{"formula": "monoclinic TaNiRh intermetallic", "sg": "C2, monoclinic", "xc": "RPA@r²SCAN", "remark": "doubtful: it includes the strain energy of another functional's geometry", "formation energy referenced to the Immm phases of TaRh2 and TaNi2 [meV atom⁻¹]": -47.45}